Calculated properties

| crystal | space group | theory | remark | result |
|---|---|---|---|---|
| Mg2SiTe4 | I-42m, No. 121 | DFT (r2SCAN) | doubtful | hole mass (harmonic mean over directions) 0.973 m_e |
| Cd2Zn4Se4STe | P1, No. 1 | AM05 | - | hole mass (harmonic mean over directions) 0.246 m_e |
| BaZnPt2O6 | Amm2 | TASK | - | hole mass (harmonic mean over directions) 3.729 m_e |
| magnesium cadmium tungsten oxide MgCd2WO6 | R3, No. 146 | LMBJ | - | hole mass (harmonic mean over directions) 2.677 m_e |
| CdGaAsSe | R3m, No. 160 | DFT (r2SCAN) | - | hole mass (harmonic mean over directions) 0.105 m_e |
| HfNF | R-3m, No. 166 | DFT (r2SCAN) | - | hole mass (harmonic mean over directions) 1.365 m_e |
| Al3PAsSb | Cm, No. 8 | DFT (r2SCAN) | doubtful | hole mass (harmonic mean over directions) 0.404 m_e |
| Sr3Ca3As4P2 | P-62m, No. 189 | DFT (r2SCAN) | - | hole mass (harmonic mean over directions) 0.541 m_e; highest zone-centre vibration of the computed cell 352.5 cm⁻¹; energy of mixing from Ca3As2P and Sr3As2P in the P-62m structure 11.39 meV/atom |
| RbKPdBrCl3 | Pm | DFT (PBEsol) | doubtful | hole mass (harmonic mean over directions) 3.492 m_e |
| Cs3SbS3 | R3m, No. 160 | DFT (r2SCAN) | doubtful | hole mass (harmonic mean over directions) 2.747 m_e |
| BAl3P3Sb | Amm2 | DFT (r2SCAN) | - | hole mass (harmonic mean over directions) 0.283 m_e |
| Al4GaAs5 | Imm2 | AM05 | - | hole mass (harmonic mean over directions) 0.209 m_e |
| scandium indium sulfide ScInS2 | R-3m, No. 166 | MS-PBEl | - | hole mass (harmonic mean over directions) 0.303 m_e |
| calcium indium aluminum telluride CaInAlTe4 | P4/nbm, No. 125 | DFT (PBEsol) | - | hole mass (harmonic mean over directions) 0.460 m_e; shear modulus (Hill average) 15.47 GPa; Young's modulus (Hill average) 39.16 GPa; elastic constant C11 40.86 GPa; elastic constant C12 22.65 GPa; elastic constant C13 14.02 GPa |
| magnesium zinc oxide Mg3Zn2O5 | R-3m, No. 166 | LMBJ | - | hole mass (harmonic mean over directions) 1.462 m_e |
| potassium iron fluoride KFeF6 | R-3m, No. 166 | r²SCAN+rVV10 | - | hole mass (harmonic mean over directions) 3.446 m_e; largest spin moment on one atom 2.400 μB |
| LiAlS2 (lithium aluminum disulfide) | P63/mmc, No. 194 | DFT (r2SCAN) | - | hole mass (harmonic mean over directions) 0.837 m_e |
| CaBa4Se3S2 | Cm, No. 8 | DFT (PBEsol) | - | hole mass (harmonic mean over directions) 0.491 m_e |
| potassium lithium magnesium selenide KLiMgSe2 | I-4m2, No. 119 | TM | - | hole mass (harmonic mean over directions) 0.937 m_e |
| lithium beryllium tin telluride Li2BeSnTe4 | I-4, No. 82 | PBEsol+D3 | - | hole mass (harmonic mean over directions) 0.386 m_e |
| Ba2AgAsO6 | I4/m | hybrid DFT (HSE06) | doubtful | hole mass (harmonic mean over directions) 1.883 m_e |
| Cd2Zn3S2Se3 | R3m, No. 160 | r²SCAN+D4 | - | hole mass (harmonic mean over directions) 0.410 m_e |
| CdZn4S2Te3 | R3m | DFT (PBEsol) | - | hole mass (harmonic mean over directions) 0.202 m_e; shear modulus (Hill average) 23.45 GPa; Young's modulus (Hill average) 61.69 GPa; elastic constant C11 92.00 GPa; elastic constant C12 38.83 GPa |
| MgCd3SSe3 | R3m, No. 160 | r²SCAN+rVV10 | - | hole mass (harmonic mean over directions) 0.354 m_e |